DFT results

Within r2SCAN, ZrO2 in the tetragonal P42/nmc structure with 3.12% N and 3.12% Cl on the anion sublattice (Zr32O60N2Cl2 supercell, zero stress) (remark: the same calculation in r2SCAN+rVV10 missed its lab check; the tetragonal cell is distorted, and is tetragonal only on average; linear only in small fields; functionals disagree widely) is found to have a direction-averaged clamped-strain static permittivity of 63.1, a minimum principal static dielectric constant (clamped, constant strain) of 20.8, a middle eigenvalue of the static dielectric tensor at fixed strain of 49.2 and a largest eigenvalue of the static dielectric tensor at fixed strain of 119.5.
Within ωB97M-V//ωB97X-D3(BJ), the gas-phase abstraction Rh(MeCp)(chd) + CH3 → Rh(cyclo[C(CH2)CHCHCHCH])(chd) + CH4 (chd: 1,3-cyclohexadiene) is found to have a ratio of the Eckart tunneling-corrected to the uncorrected rate constant for the highest TS at 100 °C of 8.8, a ratio of the Eckart tunneling-corrected to the uncorrected rate constant for the highest TS at 200 °C of 3.5, a ratio of the Eckart tunneling-corrected to the uncorrected rate constant for the highest TS at 300 °C of 2.3 and a ratio of the Eckart tunneling-corrected to the uncorrected rate constant for the highest TS at 400 °C of 1.8.
O on N's site in Si2N2O [Cmc21] (net spin 0 μB at charge -1 and 1 μB at charge -2, in a metastable form at charge -2) was studied in r2SCAN (remark: one charge is never the lowest (negative U); one charge would lose its carrier to a band), where its configuration coordinate displacement ΔQ for the -1/-2 transition equals 3.75 amu^½ Å and its largest atomic displacement between the -1 and -2 charge states equals 0.43 Å.
Within r2SCAN ΔSCF on r2SCAN+rVV10 geometries, a Br atom (bonded to Ti, and to Ru of the surface) of intact adsorbed TiBr4 on O(2×2)/Ru(0001) surface with hcp-site O at 1/4 ML coverage (θ = 0.99 nm⁻²) (remark: its lab check passed, but had no case like this; partly dissociated, with a bond stretched by over 18%; at best metastable, as a reacted form is lower; a bond of the surface opens) is found to have a Br 3d5/2 binding energy (referenced to the Fermi level, calibrated to one measured line) of 68.71 eV.
Within B2GP-PLYP-D3(BJ)//ωB97X-D3(BJ), the gas-phase dissociative ionization e⁻ + Fe(acac)3 → Fe(acac)2 + acac⁺ (rearranged) + 2 e⁻ (acac: acetylacetonato) (remark: not checked against measurements) is found to have a 0 K thermochemical threshold energy of 10.55 eV.
Within r2SCAN on r2SCAN+rVV10 geometries, an isolated slab with 6 metal-atom layers built from bulk ferroelectric Pca21 Hf0.5Zr0.5O2 in the (111) orientation (polar axis c, Hf and Zr in alternate planes, with 1 × (OH⁻ added on the positive face and H⁺ added on the negative face), doped with 1 Sr for Hf and 1 O vacancy per 45 Å² cell, dopants in the outermost cation layer at the polarization's positive face) (remark: the same calculation in r2SCAN+rVV10 missed its lab check; includes a lasting rearrangement of the host; the doped film is only metastable with the dopants in the middle; includes a rearrangement of a face with the dopants in the middle) is found to have a ΔE_seg from the slab center, negative if favorable of -2.790 eV per Sr.
ZrCp(NMe2)3 adsorbed on bare monoclinic HfO2(001) (molecularly adsorbed at 0.95 per nm²) was studied in r2SCAN+rVV10 (remark: partly dissociated, with a bond stretched by over 18%; the surface is metastable, as it has a lower form; a bond of the surface opens), where its adsorption-induced deformation energy of the surface equals 1.80 eV, its ΔE_def of the adsorbate equals 3.44 eV, its ΔE_int of the deformed adsorbate and slab equals -9.50 eV and its ΔE_c,nl on adsorption (nonlocal dispersion term) equals -1.19 eV.
The Zr vacancy (VZr) in ZrSiO4 [No. 141] (charge -1, spin 1/2, about C1 symmetry, nucleus: Si with 4 O at 1.61 to 1.70 Å, 1.7 Å from the atom with the most spin) was studied in PBEsol on HSE06 geometries (remark: this charge is never the stable one; the state is in doubt), where its local spin population from Voronoi analysis equals -0.005 electrons.